ordered Cd0.5Hg0.5Te (space group P3m1, trigonal), Hg(Cd)[0] center, 36-site supercell, all Δμ = 0 relative to the elemental phases
functional: MACE-MPA-0 (machine-learned potential)
ΔE_f: 0.63 eV

Sc2In2AlGaN6 (space group Pmm2, orthorhombic), Sn(In) center (site 2 of 2), site fraction 1/4
functional: DFT (PBE)
lattice parameter along the a axis: 3.155 Å
length of lattice vector b: 4.571 Å
lattice parameter c: 9.515 Å
mean dopant-site bond length (CN = 6): 2.307 Å
change in cell volume per atom: 1.067 %